{"compound": "tetragonal LuAg4", "space_group": "I4/m", "method": "r2SCAN", "magnetic moment [μB per atom]": 0.0}
{"compound": "monoclinic Y2TcRuBeB3", "space_group": "Pc", "method": "r2SCAN", "magnetic moment [μB per atom]": 0.0}
{"compound": "trigonal Sc2ZrN2Se", "space_group": "P-3m1", "method": "r2SCAN", "magnetic moment [μB per atom]": 0.0}
{"compound": "tetragonal Zn10Ge4Si5P16Te4", "space_group": "I-4", "method": "r2SCANh", "magnetic moment [μB per atom]": 0.0}
{"compound": "orthorhombic CsSn3As3", "space_group": "Pnma", "method": "HSE06", "magnetic moment [μB per atom]": 0.0}
{"compound": "cubic CaMg3O4", "space_group": "Pm-3m", "method": "r2SCAN", "magnetic moment [μB per atom]": 0.0}
{"compound": "Ag3PS4", "space_group": "Pmn21", "method": "r2SCAN+rVV10", "magnetic moment [μB per atom]": 0.0}
{"compound": "tetragonal HgAl2GeAs4", "space_group": "I-42m", "method": "r2SCAN+rVV10", "magnetic moment [μB per atom]": 0.0}